Computed values

| Crystal | Space group | System | Method | Result |
|---|---|---|---|---|
| Mg2HgTe3 | I-4m2 | - | r2SCAN | B0 38 GPa |
| cubic Al3MgCu12S16 | I-43m | - | r2SCAN, for the best-conducting or the mean polarisation | ħω_p of the lowest plasmon (most conductive polarisation or polarisation average) 2.09 eV |
| orthorhombic SrGe2O5 | Pbam | wavelength: 266, thickness: 1000, diameter: 30, bias: 2, gap: HSE06, bands: semilocal | AMSET (on r2SCAN's bands) | electron mobility in the photodiode 213.6 cm2/V·s; μp in the photodiode 6.9 cm2/V·s |
| Li5CaLaTe2 | P4/nmm | - | r2SCAN, for the best-conducting or the mean polarisation | ħω_p of the lowest plasmon (most conductive polarisation or polarisation average) 2.50 eV |
| cubic ThBa6O8 | Fm-3m | - | r2SCAN | modulus of rigidity 37 GPa; elastic modulus (E) 94 GPa |
| monoclinic TlSbSe2 | C2/c | carriers: both | HSE06 | me* (HSE06, lightest direction) 0.21 m0; HSE06 electron effective mass along the heaviest direction 1.62 m0; assured HSE06 electron DOS effective mass 0.83 m0; n-type Fermi surface complexity factor Nv*K* from HSE06 5.6; assured Fermi surface complexity factor for electrons from HSE06 4.4; minimum vertical separation between the two lowest conduction bands near the CBM (HSE06) 0.38 eV |
| orthorhombic VCu3O6 | Cmc21 | - | r2SCAN+U | modulus of rigidity 32 GPa; elastic modulus (E) 82 GPa |
| monoclinic InZnCsAs2 | C2/m | - | HSE06+D3 | calculated band gap Eg 0.9 eV |